Simulation summary

At the r²SCAN level, Sr₂MgRuO₆ (strontium magnesium ruthenium oxide) (space group R3̄) shows a volume of 12.1 Å³/atom.

At the r²SCAN level, Sr2NiAgAs2 (space group P-6m2) shows a volume of 23.4 Å³/atom.

At the r2SCAN+U level, Ba₂PuZrO₆ (barium plutonium zirconium oxide) (space group Fm3̄m) shows a volume of 16.0 Å³/atom.

At the r2SCAN+rVV10 level, CsUSeS (space group R3m) shows a volume of 31.7 Å³/atom.